Computed values

Crystal	Space group	Functional	Result
Yb₂Ge	Pnma	HSE	theoretical minimum direct band gap 0.10 eV; theoretical band gap including spin-orbit coupling 0.00 eV
Sc₂Cu	Cmcm	r²SCAN	plasma frequency 3.37 eV; v_F,rms 2.99 ×10⁵ m/s; electrical resistivity times electron MFP 13.7 ×10⁻¹⁶ Ω m²; ħω_p,min 2.65 eV; maximum plasma frequency 3.86 eV; electrical resistivity times electron mean free path (ρ·λ) for transport along the best axis 11.9 ×10⁻¹⁶ Ω m²
Sr2CaYTe4	P2/m	r²SCAN+rVV10	unscreened free-electron (Drude) plasma energy 2.99 eV; minimum unscreened ħω_p over polarizations 2.85 eV; lowest plasmon energy 1.26 eV; spectral width of the transmission window above the plasmon 1.68 eV; α_s (opaque sample) 74 %; fraction of daylight transmitted by a 10-nm-thick film 88 %
ThRhSn	P6̄2m	r²SCAN	unscreened free-electron (Drude) plasma energy 2.16 eV; minimum unscreened ħω_p over polarizations 1.64 eV; lowest plasmon energy 14.56 eV; α_s (opaque sample) 48 %; fraction of daylight transmitted by a 10-nm-thick film 21 %; hyperbolic bandwidth 0.00 eV
Na₂MnRh₂S₆	C2/m	r²SCAN	nearest-neighbour bond length d(Mn–S) 2.36 Å; nearest-neighbour bond length d(Rh–S) 2.38 Å; nearest-neighbour bond length d(Na–S) 2.85 Å
Au₃ZnSb₂	I4/mmm	r²SCAN	unscreened free-electron (Drude) plasma energy 8.12 eV; minimum unscreened ħω_p over polarizations 7.98 eV; lowest plasmon energy 10.27 eV; quasi-static Q_LSPR (−ε_1/ε_2) at 633 nm 1.4; α_s (opaque sample) 18 %; fraction of daylight transmitted by a 10-nm-thick film 19 %
La₃Pt₂Zn₄	C2/m	r²SCAN	wavelength of the reflectance dip 410 nm; dip reflectance 37 %
Ba₃Sr₂CaO₆	C2/m	r²SCAN	E_above_hull 54 meV atom⁻¹; energy of cohesion 5.26 eV atom⁻¹; density ρ 5.40 g/cm³
NiMn₂V₃(PO₄)₆	R3	r²SCAN+U	elastic constant C15 -0.3 GPa
Sr₂V₃O₈(OH)	P2₁/m	r²SCAN+U	elastic constant C44 39.9 GPa; elastic constant C55 36.5 GPa; elastic constant C66 43.9 GPa; elastic constant C15 -18.5 GPa; elastic constant C25 -3.3 GPa; elastic constant C35 -4.6 GPa
Ba₂Pt₆ZnSi	R3̄m	r²SCAN	imaginary dielectric function ε_2 (interband only) at 0.5 eV 53; imaginary dielectric function ε_2 (interband only) at 0.75 eV 30; imaginary dielectric function ε_2 (interband only) at 1 eV 23; imaginary dielectric function ε_2 (interband only) at 1.25 eV 21; imaginary dielectric function ε_2 (interband only) at 1.5 eV 19; imaginary dielectric function ε_2 (interband only) at 2 eV 20
YCo₂B₂C	I4/mmm	r²SCAN	B_0 191 GPa
Sr₃SnRuO₇	I4mm	r²SCAN	mean-field estimate of the ordering temperature 462 K; θ_CW 462 K; width of the magnon spectrum 361 meV
CoPt₅Cu₄	P4/mmm	r²SCAN	average interband dielectric loss factor ε″ over the 800–2500 nm band 46
WNiP₂	P6₃/mmc	r²SCAN	elastic shear modulus 122 GPa; Young's modulus of elasticity 305 GPa; Poisson ratio 0.25; density ρ 9.42 g/cm³; inverse volume compressibility 205 GPa; universal anisotropy 0.17
CaSi6N8	Imm2	r²SCAN	nearest-neighbour bond length d(Si–N) 1.68 Å; nearest-neighbour bond length d(Ca–N) 2.39 Å